Simulation summary

melt-quenched amorphous InGaZnO₄ (quench rate 3 K/ps), In atom (neighbours O at 2.06, 2.06, 2.15, 2.20 and 2.26 Å; nearest metal Ga at 3.17 Å; 2.33 Å from the defect) at an O vacancy (charge +2; the missing O was bonded to 3 In; nearest metals In at 1.9 Å, In at 2.3 Å, In at 2.3 Å, Ga at 3.0 Å and Ga at 3.5 Å) by HSE06 on r²SCAN geometries (remark: such values missed their lab check, which had only other elements; a learned potential made the glass) -> quadrupole coupling C_Q of ¹¹⁵In 227 MHz, field-gradient asymmetry η 0.78